SCAN run on In3AlP4 (Pmmm, orthorhombic) finished: density of states within about 0.2 eV of the Fermi level = 0.309 states/eV per atom
GFN1-xTB (tight binding) run on β-tin germanium (I4_1/amd, tetragonal) finished: density of states within about 0.2 eV of the Fermi level = 0.407 states/eV per atom, mean Fermi velocity = 12.69 10⁵ m/s, energy relative to the P43212 structure = 300.8 meV/atom
r²SCAN run on A15 Mo3Al (Pm-3n, cubic), biaxial ε_∥ = -1.2%, (001) plane finished: density of states within about 0.2 eV of the Fermi level = 0.412 states/eV per atom, energy relative to the unstrained cell = 7.560 meV/atom, mean in-plane stress, positive in tension = -6.530 GPa
GGA-PBEsol run on Ti2HfCN2 (P3m1, trigonal) finished: density of states within about 0.2 eV of the Fermi level = 0.354 states/eV per atom
GGA-PBE run on Ba2TiTaO6 (P4/mmm) finished: density of states within about 0.2 eV of the Fermi level = 0.235 states/eV per atom
GGA-PBEsol run on CaF2-type platinum dialuminide finished: density of states within about 0.2 eV of the Fermi level = 0.391 states/eV per atom, mean Fermi velocity = 9.979 10⁵ m/s
GGA-PBE run on C54 titanium digermanide (Fddd, orthorhombic) finished: density of states within about 0.2 eV of the Fermi level = 0.371 states/eV per atom
WC run on TiWCN (R3m, rhombohedral), under 12 GPa pressure finished: density of states within about 0.2 eV of the Fermi level = 0.329 states/eV per atom, mean Fermi velocity = 6.441 10⁵ m/s
GGA-PBE run on zirconium(II) bromide (Fm-3m, cubic) finished: density of states within about 0.2 eV of the Fermi level = 2.144 states/eV per atom, mean Fermi velocity = 1.474 10⁵ m/s
GGA-PBEsol run on Cu2SiP2 (Pmmm, orthorhombic), under 10 GPa pressure finished: density of states within about 0.2 eV of the Fermi level = 0.372 states/eV per atom
GGA-PBE run on Ba2MnReSb4 (I-4m2), +1.5% uniaxial strain along [110], other dimensions held finished: density of states within about 0.2 eV of the Fermi level = 0.574 states/eV per atom, spin polarisation near the Fermi level = -5.66 %, largest spin moment on one atom = 3.299 μB, energy relative to the unstrained cell = 1.884 meV/atom, uniaxial stress, positive in tension = 1.314 GPa
GGA-PBE run on CoBiTe (P2/m, monoclinic), [100] axis strained by +2.4%, remaining dimensions unchanged finished: density of states within about 0.2 eV of the Fermi level = 0.585 states/eV per atom, energy relative to the unstrained cell = 4.854 meV/atom, uniaxial stress, positive in tension = 2.780 GPa
r²SCAN run on LiBi (P4/mmm), at 1 GPa (remark: doubtful) finished: density of states within about 0.2 eV of the Fermi level = 0.304 states/eV per atom
SCAN run on CdZnSi (P-6m2, hexagonal), under 4 GPa pressure finished: density of states within about 0.2 eV of the Fermi level = 0.325 states/eV per atom
GGA-PBEsol run on Zr2CSi (Pmc2_1, orthorhombic), using the Ti2CSi cell parameters finished: density of states within about 0.2 eV of the Fermi level = 0.151 states/eV per atom
GGA-PBE run on PtPdSi (P-62m), -1.5% biaxial strain in the (0001) plane finished: density of states within about 0.2 eV of the Fermi level = 0.196 states/eV per atom, energy relative to the unstrained cell = 4.724 meV/atom, mean in-plane stress, positive in tension = -3.533 GPa
GGA-PBEsol run on ErGa2 (P6/mmm, hexagonal) (remark: doubtful) finished: density of states within about 0.2 eV of the Fermi level = 1.838 states/eV per atom, mean Fermi velocity = 1.621 10⁵ m/s, spin polarisation near the Fermi level = -74.46 %
GGA-PBE run on Co2Cu2AlGaAs2 (Pm, monoclinic) finished: density of states within about 0.2 eV of the Fermi level = 0.414 states/eV per atom
GGA-PBE run on FeCo2Pd5 (Pm, monoclinic) finished: density of states within about 0.2 eV of the Fermi level = 0.898 states/eV per atom, spin polarisation near the Fermi level = -66.68 %, largest spin moment on one atom = 3.049 μB
r2SCAN+rVV10 run on anti-rutile dititanium nitride, [100] axis strained by +3%, remaining dimensions unchanged finished: density of states within about 0.2 eV of the Fermi level = 0.467 states/eV per atom
GGA-PBEsol run on VSi2 (P6422), on the lattice of NbSi2 finished: density of states within about 0.2 eV of the Fermi level = 0.627 states/eV per atom
SCAN run on ruthenium monosilicide (Fm-3m, cubic) (remark: doubtful) finished: density of states within about 0.2 eV of the Fermi level = 0.315 states/eV per atom
GGA-PBEsol run on Al4As3 (R-3m, rhombohedral) finished: density of states within about 0.2 eV of the Fermi level = 0.293 states/eV per atom
PBE+D3(BJ) run on 1T-iridium ditelluride, +3% biaxial strain in (0001), no Poisson relaxation finished: density of states within about 0.2 eV of the Fermi level = 0.628 states/eV per atom, mean Fermi velocity = 5.325 10⁵ m/s, energy relative to the unstrained cell = 25.73 meV/atom, mean in-plane stress, positive in tension = 5.343 GPa
r²SCAN run on PdPt3SiGe3 (Pm), -0.8% biaxial strain in the (010) plane finished: density of states within about 0.2 eV of the Fermi level = 0.224 states/eV per atom
GGA-PBEsol run on K2AuGaH6 (Fm-3m, cubic), under 3 GPa pressure finished: density of states within about 0.2 eV of the Fermi level = 0.120 states/eV per atom
GGA-PBEsol run on B2 LiMg finished: density of states within about 0.2 eV of the Fermi level = 0.410 states/eV per atom, mean Fermi velocity = 8.940 10⁵ m/s
GGA-PBE run on TaCrCN (P3m1, trigonal) finished: density of states within about 0.2 eV of the Fermi level = 0.477 states/eV per atom, mean Fermi velocity = 2.787 10⁵ m/s
AM05 run on aluminium diboride (P6/mmm, hexagonal) finished: density of states within about 0.2 eV of the Fermi level = 0.125 states/eV per atom
GGA-PBE run on Mn2GaAl2Ge (P4mm) finished: density of states within about 0.2 eV of the Fermi level = 0.309 states/eV per atom, spin polarisation near the Fermi level = -5.64 %, largest spin moment on one atom = 2.045 μB
RPBE run on BaLaFe2O6 (Fm-3m), spins alternating (111) planes finished: density of states within about 0.2 eV of the Fermi level = 0.306 states/eV per atom, largest spin moment on one atom = 3.326 μB, energy relative to the ferromagnetic start = 127.9 meV per Fe atom
LDA run on TaNiAl2 (I-4m2, tetragonal), uniaxial strain ∥ [110]: +3% finished: density of states within about 0.2 eV of the Fermi level = 0.749 states/eV per atom, mean Fermi velocity = 3.115 10⁵ m/s, energy relative to the unstrained cell = 9.010 meV/atom